Simulation summary

Q: What does r²SCAN give for Ti substituting for Ca in CaMg2La in Fm-3m (1 in 8)?
A: The density of states within about 0.4 eV of the Fermi level is 0.834 states/eV per atom, the spin polarisation near the Fermi level is 0.68 %, the net spin moment of the cell is 2.115 μB and the largest spin moment on one atom is 1.828 μB.

Task: estimate the HSE result for the Pd_Al defect (site 1 of 2) in D022 vanadium trialuminide (substitution level 1/27).
Answer: substitution energy 0.61 eV